Simulation summary

| crystal | symmetry | case | theory | remark | lowest stable charge [e] |
|---|---|---|---|---|---|
| HfO2 | Pca21 | Mg on Hf's site next to interstitial H | HSE | shallow levels aren't counted | -3 |